BaAg2P4 (Fddd) / DFT-r2SCAN (remark: without LO-TO splitting) / ω_max(Γ) 448 cm-1
InAl3AsSb3 (Amm2) / PET-OMat-S (machine-learned potential) (remark: without LO-TO splitting) / ω_max(Γ) 327 cm-1
ZrFe2Ga (Fm-3m), on the lattice of TiFe2Ga / DFT-r2SCAN (remark: doubtful: a control may not isolate what it is meant to, or may not be quite as described; without LO-TO splitting) / ω_max(Γ) 301 cm-1
In₅PAs₃Sb (#44) / PET-MAD-S 1.6+D3(BJ) (machine-learned potential) (remark: without LO-TO splitting) / ω_max(Γ) 302 cm-1
VGa (#63), +1.5% biaxial strain in the (001) plane, other dimensions held / CHGNet 0.3.0 (machine-learned potential) (remark: without LO-TO splitting) / ω_max(Γ) 231 cm-1
NbMo₇ (#123) / DFT-r2SCAN (remark: without LO-TO splitting) / ω_max(Γ) 271 cm-1
BaRhCoSb₂ (#119) / PET-OMat-S (machine-learned potential) (remark: without LO-TO splitting) / ω_max(Γ) 216 cm-1
In₂Al₂PAs₃ (#156), +1.2% biaxial strain in the (10-10) plane / PET-MAD-S 1.6 (machine-learned potential) (remark: without LO-TO splitting) / ω_max(Γ) 416 cm-1
K2Li2SeTe (P4mm), -2.4% uniaxial strain along [110] / DFT-r2SCAN (remark: without LO-TO splitting) / ω_max(Γ) 356 cm-1
Ba4Pt2ZnCuSb4 (Imm2) / PET-OMat-S (machine-learned potential) (remark: without LO-TO splitting) / ω_max(Γ) 170 cm-1
Cd₄ZnSeTe₄ (#160) / Stillinger-Weber (force field) (remark: without LO-TO splitting) / ω_max(Γ) 264 cm-1
AlBAs₂ (#160) / DFT-r2SCAN (remark: without LO-TO splitting) / ω_max(Γ) 666 cm-1
InAl₂BN₄ (#111), +1.2% uniaxial strain along [001] / DFT-PBEsol (remark: without LO-TO splitting) / ω_max(Γ) 730 cm-1
MoTi4C5 (I4/m) / PET-OMAD-S (machine-learned potential) (remark: without LO-TO splitting) / ω_max(Γ) 656 cm-1
InSbO₄ (#63) / DFT-PBEsol (remark: without LO-TO splitting) / ω_max(Γ) 760 cm-1
MgBiSbF12 (P1), +3% biaxial strain in the (001) plane / rVV10 (remark: without LO-TO splitting) / ω_max(Γ) 634 cm-1
zircon-type ScPO4 (I41/amd) / DFT-PBEsol (remark: without LO-TO splitting) / ω_max(Γ) 1061 cm-1
PtSe (R3m) / DFT-PBEsol (remark: without LO-TO splitting) / ω_max(Γ) 240 cm-1
CdHg5Te6 (P3m1), +1.6% uniaxial strain along [0001] / DFT-PBEsol (remark: without LO-TO splitting) / ω_max(Γ) 145 cm-1
Ca₂MgNSb (#123) / DFT-PBEsol (remark: without LO-TO splitting) / ω_max(Γ) 448 cm-1
Cu₂ZnSiS₂Se₂ (#42) / DFT-PBEsol (remark: without LO-TO splitting) / ω_max(Γ) 452 cm-1
Ti₂MoVN₄ (#156) / MACE-MPA-0 (machine-learned potential) (remark: without LO-TO splitting) / ω_max(Γ) 572 cm-1
CaSiSeO6 (P312) / DFT-r2SCAN (remark: without LO-TO splitting) / ω_max(Γ) 789 cm-1
SrB₂SiO₆ (#148), on the lattice of CaB2SiO6 / DFT-PBEsol (remark: without LO-TO splitting) / ω_max(Γ) 1309 cm-1
CaMg₂Ag₂ (#139), +2% biaxial strain in the (100) plane / DFT-PBEsol (remark: doubtful: the k-mesh, or the interpolation on it, may be too coarse; without LO-TO splitting) / ω_max(Γ) 286 cm-1
MoAs₂ (#12) / DFT-r2SCAN (remark: without LO-TO splitting) / ω_max(Γ) 303 cm-1
Be₅Pt (#216) / DFT-PBEsol (remark: without LO-TO splitting) / ω_max(Γ) 887 cm-1
HgMgS₂ (#156) / DFT (LDA) (remark: without LO-TO splitting) / ω_max(Γ) 340 cm-1
ScAuSe2 (P-3m1) / MACE-MPA-0+D3(BJ) (machine-learned potential) (remark: without LO-TO splitting) / ω_max(Γ) 207 cm-1
MgLa₂Al (#225), on the lattice of MgY2Al / SG4 (remark: without LO-TO splitting) / ω_max(Γ) 248 cm-1
MgScPtAu (#216) / DFT-r2SCAN (remark: without LO-TO splitting) / ω_max(Γ) 269 cm-1
CoMn₂Ni (#123), on the lattice of CoPt2Ni / DFT-HSE06 (remark: without LO-TO splitting) / ω_max(Γ) 276 cm-1